First-principles data

According to hybrid DFT (HSE06), rhombohedral YTlSe2 (R-3m) has an electronic part of the relative permittivity (εel) of 7.14, a refr. index of 2.67, an optical birefringence of 0.143, a sub-bandgap reflectance of 0.207 and an electronic polarizability volume of 18.3 Å³ per formula unit.

At the r²SCAN and r²SCAN+rVV10 level, Ga2AlAsSe3 (Cm) shows an electronic part of the relative permittivity (εel) of 7.32, an ε_ion of 2.89, a refr. index of 2.71, an optical birefringence of 0.064, a sub-bandgap reflectance of 0.212 and an electronic polarizability volume of 27.3 Å³ per formula unit.

According to hybrid DFT (HSE06), trigonal MoW2Se4S2 (P3m1) has an electronic part of the relative permittivity (εel) of 10.9, a refr. index of 3.30, an optical birefringence of 1.440, a sub-bandgap reflectance of 0.286 and an electronic polarizability volume of 33.6 Å³ per formula unit.

At the DFT (r2SCAN) level, monoclinic W2Ta2O11 (C2) (remark: has imaginary modes) shows an electronic part of the relative permittivity (εel) of 3.74, a refr. index of 1.93, an optical birefringence of 0.088, a sub-bandgap reflectance of 0.101, an electronic polarizability volume of 32.6 Å³ per formula unit and a highest longitudinal-optic (LO) polar mode frequency of 1013 cm⁻¹.

At the PBEsol+U level, monoclinic Ag3O8C2 (P21/c) shows an electronic part of the relative permittivity (εel) of 13.3, a refr. index of 3.64, an optical birefringence of 1.654, a sub-bandgap reflectance of 0.324, an electronic polarizability volume of 33.8 Å³ per formula unit and a highest longitudinal-optic (LO) polar mode frequency of 1486 cm⁻¹.

At the hybrid DFT (HSE06) level, BaLaFeTiO6 (F-43m) shows an electronic part of the relative permittivity (εel) of 5.30, a refr. index of 2.30, an optical birefringence of 0.000, a sub-bandgap reflectance of 0.155 and an electronic polarizability volume of 17.5 Å³ per formula unit.

At the hybrid DFT (HSE06) level, hexagonal AgLa3SiSe7 (P63) shows an electronic part of the relative permittivity (εel) of 7.15, a refr. index of 2.67, an optical birefringence of 0.027, a sub-bandgap reflectance of 0.208 and an electronic polarizability volume of 50.4 Å³ per formula unit.

At the DFT (r2SCAN) level, monoclinic RbZnH2Se2O6Br (P2/c) shows an electronic part of the relative permittivity (εel) of 2.91, an ε_ion of 3.47, a refr. index of 1.71, an optical birefringence of 0.079, a sub-bandgap reflectance of 0.068 and an electronic polarizability volume of 19.7 Å³ per formula unit.